First-principles data

[Ti(C6H5O3)(OH)(H2O)3]2+ in water, distorted octahedral, singlet, ligand bound by 1 carbonyl O and 1 phenolic O; ligand, in any protonation state: maltolate by B3LYP-D4/C-PCM with no outer waters => bond length Ti–O(phenolic) 1.876 Å, interatomic distance between Ti and the ligand's carbonyl O 2.069 Å, bond length R(Ti–OH) 1.753 Å, shortest Ti–O(water) distance 2.070 Å, greatest titanium–oxygen bond length to an aqua ligand 2.075 Å